Simulation summary

vitreous MgSiO3, one He atom, at one cell's lowest site, centred 2.37 Å from the nearest atom of the undisturbed glass, closest contact He to O 2.48 Å
functional: rev-vdW-DF2 on r²SCAN+rVV10 geometries
remark: not checked against measurements; a learned potential made the glass
E_sol (vs. free gas, < 0 if bound): 0.13 eV

vanadium aluminum carbide (#194), point defect Ga_V
functional: RPBE on r²SCAN geometries
remark: not checked against measurements
solution energy of Ga relative to bulk Ga and bulk V: 2.87 eV

Mo3Al (#223), point defect Na_Al, rich limits set by the pure elements or spontaneous vacancies, ignoring other compounds
functional: RPBE on r²SCAN geometries
remark: not checked against measurements
dissolution energy of Na from bulk Na (Mo-rich): 3.67 eV
dissolution energy of Na from bulk Na (Al-rich): 4.59 eV

TiSi (Pnma), Fe on Ti's site, rich limits set by the pure elements or spontaneous vacancies, ignoring other compounds
functional: PBEsol on r²SCAN geometries
remark: not checked against measurements
dissolution energy of Fe from bulk Fe (Ti-rich): 2.21 eV
dissolution energy of Fe from bulk Fe (Si-rich): 0.50 eV

pentatitanium trisilicide (#193), F at a vacancy trap on the Ti sublattice, the lowest of the inequivalent Ti sites, F next to 5 Ti, including the vacancy's formation, F taken from HF with release of H2, removed Ti referred to the pure element
functional: r²SCAN+rVV10 on rescaled r²SCAN geometries
remark: not checked against measurements; a site further from the vacancy may bind it more
heat of solution without zero-point correction: 1.55 eV
ΔE_sol (with r2SCAN ZPE correction): 1.48 eV

added Nb atom in a-TiN, relaxed from the largest voids, mean over sites
functional: RPBE on r²SCAN geometries
remark: not checked against measurements; a learned potential made the glass; the glass settled further at some sites
solution energy relative to bulk Nb: 0.54 eV

platinum dialuminide (#225), point defect Y_Pt, rich limits set by the pure elements or spontaneous vacancies, ignoring other compounds
functional: PBEsol on r²SCAN geometries
remark: not checked against measurements
dissolution energy of Y from bulk Y (Pt-rich): 3.15 eV
dissolution energy of Y from bulk Y (Al-rich): 0.55 eV

vitreous La2Si2O7, one H2 molecule, at one cell's lowest site, centred 2.7 Å from the nearest atom of the undisturbed glass, closest contact H to O 2.48 Å
functional: rev-vdW-DF2 on r²SCAN+rVV10 geometries
remark: not checked against measurements; a learned potential made the glass
E_sol (vs. free gas, < 0 if bound): -0.08 eV

added Rh atom in a-GeSe2, charge 0, mean over cells' lowest sites
functional: DFT-r2SCAN
remark: not checked against measurements; a learned potential made the glass; the guest binds to a flaw of the glass in some cells; an electronic state is unsure
solution energy relative to bulk Rh: -0.76 eV
solution energy with a gas-phase Rh atom as reference: -6.17 eV

V2N (P-31m), F trapped at a vacancy of V, F next to 3 V and 1 N, including the vacancy's formation, F taken from F2 gas, removed V referred to the pure element
functional: r²SCAN+rVV10 on rescaled r²SCAN geometries
remark: not checked against measurements
heat of solution without zero-point correction: 0.13 eV
ΔE_sol (with r2SCAN ZPE correction): 0.16 eV

titanium silicocarbide (#194), point defect Cd_i
functional: DFT-r2SCAN
remark: not checked against measurements; it pushes an atom of Si off its site
solution energy of Cd relative to bulk Cd: 2.32 eV

extra Y atom in organosilicate glass (SiCOH) with one methyl group to three Si, charge +2, Fermi level at mid-gap, mean over cells' lowest sites
functional: HSE06 on r²SCAN geometries
remark: not checked against measurements; the glass is a bond-switching model
solution energy with a gas-phase Y atom as reference: -3.81 eV

nickel disilicide (#225), point defect Ru_Si
functional: RPBE on r²SCAN geometries
remark: not checked against measurements
solution energy of Ru relative to bulk Ru and bulk Si: 0.16 eV

copper (#225), one bromine atom captured by a single vacancy, Br next to 12 Cu, including the vacancy's formation, Br taken from HBr with release of H2
functional: DFT-r2SCAN
remark: not checked against measurements
heat of solution without zero-point correction: 2.74 eV
ZPE-corrected solution energy: 2.73 eV

rhodium silicide (#62), point defect La_Si
functional: optB86b-vdW on r²SCAN geometries
remark: not checked against measurements; may not be converged with the cell's size
solution energy of La relative to bulk La and bulk Si: 2.68 eV

RuTi (Pm-3m), Sn on Ti's site, rich limits set by the pure elements or spontaneous vacancies, ignoring other compounds
functional: optB86b-vdW on r²SCAN geometries
remark: not checked against measurements
dissolution energy of Sn from bulk Sn (Ru-rich): -0.55 eV
dissolution energy of Sn from bulk Sn (Ti-rich): 0.98 eV

added Au atom in a-Al2O3, charge +1, Fermi level at mid-gap, mean over cells' lowest sites
functional: HSE06 on r²SCAN geometries
remark: not checked against measurements; a learned potential made the glass
solution energy with a gas-phase Au atom as reference: -0.46 eV

tungsten disilicide (#139), C at a vacancy trap on the Si sublattice, C next to 1 Si and 4 W, including the vacancy's formation, C taken from CH4 with release of H2, removed Si referred to the pure element
functional: RPBE on rescaled r²SCAN geometries
remark: not checked against measurements; vacancy energies converge slowly with the cell's size in this crystal
heat of solution without zero-point correction: 4.97 eV
ΔE_sol (with r2SCAN ZPE correction): 4.39 eV

Mo3Si (Pm-3n), interstitial Rh
functional: RPBE on r²SCAN geometries
remark: not checked against measurements
solution energy of Rh relative to bulk Rh: 5.54 eV

zirconium monocarbide (#225), point defect Si_Zr
functional: RPBE on r²SCAN geometries
remark: not checked against measurements
solution energy of Si relative to bulk Si and bulk Zr: 5.40 eV

W2C (P-31m), Bi on C's site, the lowest of the inequivalent sites, rich limits set by the pure elements or spontaneous vacancies, ignoring other compounds
functional: DFT-r2SCAN
remark: not checked against measurements
dissolution energy of Bi from bulk Bi (W-rich): 9.30 eV
dissolution energy of Bi from bulk Bi (C-rich): 9.38 eV

titanium disilicide (#70), vanadium atom occupying a Ti lattice site, rich limits set by the pure elements or spontaneous vacancies, ignoring other compounds
functional: DFT-r2SCAN
remark: not checked against measurements
dissolution energy of V from bulk V (Ti-rich): 0.29 eV
dissolution energy of V from bulk V (Si-rich): -1.30 eV

an extra Pd atom in amorphous HfO2, charge 0, mean over cells' lowest sites
functional: HSE06 on r²SCAN geometries
remark: not checked against measurements; a learned potential made the glass; the glass settled further in some cells
solution energy with a gas-phase Pd atom as reference: -1.54 eV

niobium(IV) carbide (#225), point defect Mg_i
functional: optB86b-vdW on r²SCAN geometries
remark: not checked against measurements
solution energy of Mg relative to bulk Mg: 8.49 eV

tungsten (#223), one boron atom captured by a single vacancy, the lowest of the inequivalent W sites, B next to 8 W, including the vacancy's formation, B taken from α-rhombohedral B
functional: DFT-r2SCAN
remark: not checked against measurements
heat of solution without zero-point correction: 2.50 eV

tantalum disilicide (#180), point defect H_i, most stable site, H next to 2 Si and 2 Ta, H taken from H2 gas
functional: PBEsol on rescaled r²SCAN geometries
remark: not checked against measurements
heat of solution without zero-point correction: 0.79 eV
ΔE_sol (with r2SCAN ZPE correction): 0.86 eV

an extra Ni atom in amorphous ZrSiO4, charge +1, Fermi level at mid-gap, mean over cells' lowest sites
functional: r²SCAN+rVV10 on r²SCAN geometries
remark: not checked against measurements; a learned potential made the glass
solution energy relative to bulk Ni: 0.60 eV
solution energy with a gas-phase Ni atom as reference: -4.25 eV

added Hf atom in a-Si3N4, charge +2, Fermi level at mid-gap, mean over cells' lowest sites
functional: PBEsol on r²SCAN geometries
remark: not checked against measurements; a learned potential made the glass; the guest binds to a flaw of the glass in some cells
solution energy relative to bulk Hf: 0.29 eV
solution energy with a gas-phase Hf atom as reference: -6.77 eV

Ta4N5 (#87), point defect La_i
functional: optB86b-vdW on r²SCAN geometries
remark: not checked against measurements; it pushes an atom of Ta off its site
solution energy of La relative to bulk La: 2.38 eV

RuSi (Pm-3m), Mn on Ru's site, rich limits set by the pure elements or spontaneous vacancies, ignoring other compounds
functional: DFT-r2SCAN
remark: not checked against measurements
dissolution energy of Mn from bulk Mn (Ru-rich): -0.30 eV
dissolution energy of Mn from bulk Mn (Si-rich): -0.57 eV